Computed values

With ωB97X-D3(BJ), we obtain for the transition state of the gas-phase reaction Ru(chd)(CO)2 + Si(CH3)(OSiH3)3 → Ru(Si(OSiH3)3)(CH3)(chd)(CO)2 (singlet path; second reactant: a molecular model of a methyl; surface modeled: a low-k organosilicate; chd: 1,3-cyclohexadiene) a distance between the Si and C atoms of the bond being broken of 1.95 Å, a Mayer bond order of the breaking Si–C bond of 0.91, a Ru···Si separation in the nascent bond of 2.75 Å, a BO_Mayer(Ru–Si) of the forming bond of 0.29, a Ru···C separation in the nascent bond of 2.45 Å and a BO_Mayer(Ru–C) of the forming bond of 0.29. With B3LYP-D4/C-PCM, we obtain for the first transition state in the aqueous oxidation of the Si-C bond of Si(OH)3-CH3 (a cluster model of a low-k organosilicate) by H2SO5 (3 further explicit waters, etchant at 1 mol/L, its parts already together, multistep oxidation; at this point: Si-O forms and 2 H transfers) a Si–C_LG distance (LG: leaving group) of 1.852 Å, a magnitude of the imaginary frequency ν‡ of 392 1/cm, an interatomic distance r(Si-O) for the developing bond of 2.067 Å and a ∠(incoming group···central atom–leaving group) of 86 degrees. With ωB97X-D3(BJ), we obtain for the transition state of the gas-phase reaction Hf(CH3)2Cp2 + cyclo[NHSiH2NHSiH2] → Hf(NHSiH2NHSiH2CH3)(CH3)Cp2 (singlet path; second reactant: a molecular model of a silazane ring of two Si; surface modeled: silicon nitride) a Si···C separation in the nascent bond of 2.38 Å and a BO_Mayer(Si–C) of the forming bond of 0.41. With PBE0-D3(BJ), we obtain for gaseous Si(nBu)(NMe2)3 an interatomic distance between the central silicon atom and the carbon atom of the ligand of 1.875 Å, an interatomic distance between the central silicon atom and the nitrogen atom of the ligand of 1.728 Å, an IAO atomic charge at the Si center of 1.41 e and a Bader charge of the central Si atom of 3.07 e. With PBE0-D3(BJ), we obtain for gaseous Si(CH2tBu)Cl3 an interatomic distance between the central silicon atom and the carbon atom of the ligand of 1.855 Å, an interatomic distance between the central silicon atom and the chlorine atom of the ligand of 2.045 Å, an IAO atomic charge at the Si center of 1.14 e and a Bader charge of the central Si atom of 2.89 e. Calculations on gaseous SiMeI2⁻ (singlet, anion of: diiodo(methyl)silicon) with ωB97X-D3(BJ) yield a distance between the silicon and carbon atoms of 1.922 Å, a distance from the silicon centre to a ligand iodine atom of 2.597 Å, a C–Si–I valence angle of 95 degrees and an angle between two Si–I bonds of 99 degrees. With B3LYP-D4/C-PCM, we obtain for the second transition state in the aqueous cleavage of the Si-C bond of Si(OH)F2-CH2SiH3 (a cluster model of SiC or SiCO) by HF2⁻ (3 further explicit waters, etchant at 1 mol/L, associative path; at this point: Si-O breaks and H transfer) a Si–C_LG distance (LG: leaving group) of 1.870 Å and a magnitude of the imaginary frequency ν‡ of 94 1/cm. Calculations on the product complex of the gas-phase reaction CoCp(CO)2 + SiCl(OSiH3)3 → CoCl(CO)2 + Si(OSiH3)3(cyclo[CHCHCHCHCH]) (singlet; second reactant: a molecular model of a chloride; surface modeled: silica) with ωB97X-D3(BJ) yield a silicon–carbon distance for the bond that the reaction forms of 1.88 Å and a Mayer bond order for the silicon–carbon bond established in the course of the reaction of 0.98. Calculations on the pre-reaction complex of the gas-phase ligand exchange Al(CH3)2Cl + SiH3N(CH3)2 → Al(N(CH3)2)(CH3)Cl + SiH3CH3 (total electron spin 0) with ωB97X-D3(BJ) yield a silicon–carbon distance for the bond that the reaction forms of 3.85 Å and a Mayer bond order for the silicon–carbon bond established in the course of the reaction of 0.00. Calculations on the second transition state in the aqueous cleavage of the Si-C bond of Si(OH)3-CH2Cl (a cluster model of a low-k film, as made or after a plasma) by OH⁻ (3 further explicit waters, etchant at 1 mol/L, associative path; at this point: Si-C breaks and H transfer) with B3LYP-D4/C-PCM yield a Si–C_LG distance (LG: leaving group) of 2.816 Å and a magnitude of the imaginary frequency ν‡ of 246 1/cm. Calculations on the product complex (PC) for the ligand exchange AlH(CH3)2(g) + SiCl4(g) → AlH(CH3)Cl(g) + SiCl3CH3(g) (total electron spin 0) with ωB97X-D3(BJ) yield a silicon–carbon distance for the bond that the reaction forms of 1.83 Å and a Mayer bond order for the silicon–carbon bond established in the course of the reaction of 1.21. Calculations on the intermediate in the aqueous cleavage of the Si-C bond of Si(OH)3-CH2SiH3 (a cluster model of SiC or SiCO) by OH⁻ (2 further explicit waters, etchant at 1 mol/L, associative path; at this point: adduct) with B3LYP-D4/C-PCM yield a Si–C_LG distance (LG: leaving group) of 1.896 Å. With ωB97X-D3(BJ), we obtain for the product complex (PC) for the ligand exchange Al(CH3)2Cl(g) + SiH2Cl2(g) → AlH(CH3)Cl(g) + SiHCl2CH3(g) (total electron spin 0) a silicon–carbon distance for the bond that the reaction forms of 1.84 Å and a Mayer bond order for the silicon–carbon bond established in the course of the reaction of 1.18. Calculations on gaseous SiMe3 (name: trimethylsilyl radical) with ωB97X-D3(BJ) yield a distance from the silicon centre to a ligand carbon atom of 1.880 Å and an angle between two Si–C bonds of 110 degrees. Calculations on gaseous Si(nBu)F3 with PBE0-D3(BJ) yield an interatomic distance between the central silicon atom and the carbon atom of the ligand of 1.832 Å, an interatomic distance between the central silicon atom and the fluorine atom of the ligand of 1.581 Å, an IAO atomic charge at the Si center of 1.94 e and a Bader charge of the central Si atom of 3.20 e. With ωB97X-D3(BJ), we obtain for the product complex of the gas-phase reaction HfCp2Cl2 + SiH(NH2)3 → HfHCpCl2 + Si(NH2)3(cyclo[CHCHCHCHCH]) (singlet; second reactant: a molecular model of a hydride on nitride; surface modeled: silicon nitride) a silicon–carbon distance for the bond that the reaction forms of 1.89 Å and a Mayer bond order for the silicon–carbon bond established in the course of the reaction of 0.96.